crystal, system, theory, d_min(Ga_ads-Ru_surf) [Å], d_min(Cl_ads-Ru_surf) [Å], d_min(Cl_ads-Al_surf) [Å]
GaCl3 on clean RuAl(110), "coverage 1.00 per nm², reacted: split into GaCl (on Ru) and 2 × Cl (on Al and Ru), 2 Ga-Cl bonds opened", r2SCAN+rVV10, 2.38, 2.46, 2.40